Task: estimate the DFT-HSE06 result for V_Cu⁰ in strontium copper arsenide SrCu4As2 in P4_2/mnm (28-atom supercell, elemental reference states) (remark: doubtful: it includes the strain energy of another functional's geometry).
Answer: formation energy 0.68 eV

Q: What does DFT-PBEsol give for a (11-20) film of NbInS2 (about 8 Å thick)?
A: The density of states within about 0.2 eV of the Fermi level is 0.453 states/eV per atom.

Task: estimate the DFT-PBEsol result for Cd substituting for Sn in Y6CoSn2 in P31m (1 in 6).
Answer: density of states within about 0.4 eV of the Fermi level 1.147 states/eV per atom

Q: What does DFT-r2SCAN give for La3Co2In4 in P3?
A: The density of states within about 0.4 eV of the Fermi level is 0.805 states/eV per atom.

Task: estimate the DFT-r2SCAN result for Nb_Zr in zirconium tungsten germanide Zr2WGe2 in P4/mbm (1/12 substitution).
Answer: lattice constant a 6.805 Å, lattice constant c 3.805 Å, mean distance from the doped site to its 6 nearest neighbours 2.746 Å and change in volume per atom -0.816 %

Task: estimate the DFT-r2SCAN result for HfPt7 in I4/mmm.
Answer: volume 15.7 Å³/atom

Q: What does HSE03 give for a (100) slab of Nb-Pt compound NbPt3 (~9 Å thick)?
A: The calculated band gap is 0.00 eV.

Task: estimate the DFT-PBEsol result for the (11-20) surface of La2PtSe in P63/mmc (4.1 Å film).
Answer: density of states within about 0.2 eV of the Fermi level 1.378 states/eV per atom

Q: What does DFT-r2SCAN give for a (100) slab of Au-Sn compound Au8Sn in I4/mmm (8.8 Å thick film)?
A: The density of states within about 0.2 eV of the Fermi level is 0.298 states/eV per atom.

Task: estimate the SCAN result for SnCdPAs in I2_12_12_1 (remark: doubtful: it includes the strain energy of another functional's geometry).
Answer: formation energy -0.13 eV/atom

Task: estimate the DFT-r2SCAN result for the copper scandium aluminum selenide Cu2ScAlSe4 in Fmm2.
Answer: volume 22.9 Å³/atom

Q: What does WC give for a (110) slab of Lu-Cd compound LuCd (about 13 Å thick, with mercury in place of the outermost cadmium)?
A: The density of states within about 0.2 eV of the Fermi level is 0.771 states/eV per atom.

Task: estimate the r²SCAN+rVV10 result for Rh substituting for Co (next to 1 Fe, 4 Sb and 3 Sc) in ScFeCo2Sb2 in Pmn21 (1 in 8).
Answer: density of states within about 0.4 eV of the Fermi level 0.482 states/eV per atom, spin polarisation near the Fermi level 33.36 %, net spin moment of the cell 12.17 μB and largest spin moment on one atom 3.134 μB

Q: What does rVV10 give for a (10-10) slab of Mg2Ge (dimagnesium germanide) in P-62m (6.2 Å thick film) (remark: doubtful)?
A: The density of states within about 0.2 eV of the Fermi level is 0.648 states/eV per atom.

Task: estimate the DFT-PBEsol result for Hf_V in V-Rh compound VRh3 in Pm-3m (1/8 substitution).
Answer: substitution energy -1.28 eV

Task: estimate the DFT-r2SCAN result for the (100) surface of Fe2NiAs in I4/mmm (3.5 Å film).
Answer: surface energy 1.51 J/m2

Task: estimate the r²SCAN+D3(BJ)-ATM result for a neutral Br vacancy (next to 1 In and 5 K) in K3InBr4 in I4/mmm (32-atom cell, from the pure elements).
Answer: formation energy 4.23 eV

Q: What does DFT-PBEsol give for PdCaSeO6(11-20) in P312 (10.0 Å thick film)?
A: The surface energy is 1.38 J/m2.

Q: What does r²SCAN+rVV10 give for the Fe-Co-Ir compound Fe13Co2Ir in P4/mmm?
A: The volume is 11.7 Å³/atom.

Q: What does DFT-r2SCAN give for Hg substituting for In in Sc2InN3 in P2/m (1 in 4)?
A: The net spin moment of the cell is 1 μB and the largest spin moment on one atom is 0.193 μB.

Task: estimate the MS-B86bl result for the Ag-Cu-Al compound Ag2CuAl in P2/m.
Answer: density of states within about 0.4 eV of the Fermi level 0.285 states/eV per atom

Q: What does rMS-RPBEl give for a sheet of MnS2 in R-3m (1 layer)?
A: The density of states within about 0.2 eV of the Fermi level is 0.187 states/eV per atom, the spin polarisation near the Fermi level is -27.72 % and the largest spin moment on one atom is 2.912 μB.

Task: estimate the DFT-HSE06 result for a (001) slab of Ti-Co-Ni compound Ti5Co6Ni in Immm (5.9 Å thick film) (remark: doubtful: it includes the strain energy of another functional's geometry).
Answer: surface energy 2.59 J/m2

Task: estimate the DFT-HSE06 result for the (100) surface of Hf2Ni2Sn in P42/mnm (7.0 Å film).
Answer: calculated band gap 0.00 eV

Q: What does DFT-HSE06 give for V_O⁰ (site 3 of 3) in aluminum zirconium tantalum oxide AlZrTaO6 in P4_2nm (36-atom supercell) (remark: doubtful: this method may have relaxed the cell to another structure than the given one)?
A: The calculated widest gap near the Fermi level is 2.233 eV and the calculated gap between filled and empty levels is 1.876 eV.

Task: estimate the r²SCAN+D3(BJ) result for V_Ge⁰ (site 2 of 2) in Ga2Zn3Ge3N8 in P-4 (32-atom supercell, elemental reference states).
Answer: formation energy 7.77 eV

Q: What does PET-OMAD-S (machine-learned potential) give for a neutral C vacancy in Sc4GeC2Bi in P-6m2 (32-atom cell, from the pure elements)?
A: The formation energy is 1.66 eV.

Q: What does vdW-DF-C09 give for the (110) surface of Ni8Sb in I4/mmm (10.6 Å film) (remark: doubtful: it includes the strain energy of another functional's geometry)?
A: The surface energy is 3.17 J/m2.

Q: What does DFT (LDA) give for TaNb in R-3m?
A: The density of states within about 0.4 eV of the Fermi level is 0.903 states/eV per atom and the energy of mixing from Nb and Ta in the Fd-3m structure is -8.867 meV/atom.

Q: What does PET-MAD-S 1.6 (machine-learned potential) give for Au2CuSn3 in P6322 (remark: without LO-TO splitting)?
A: The highest zone-center phonon frequency is 202 cm-1.

Task: estimate the DD-RSH-CAM result for Ba_i⁰ in VBa2PO7 in Cm (33-atom supercell) (remark: doubtful).
Answer: calculated widest gap near the Fermi level 5.854 eV

Q: What does DFT (LDA) give for PuTe2 (plutonium ditelluride) in P4/nmm?
A: The density of states within about 0.2 eV of the Fermi level is 2.482 states/eV per atom, the spin polarisation near the Fermi level is 93.45 % and the largest spin moment on one atom is 4.966 μB.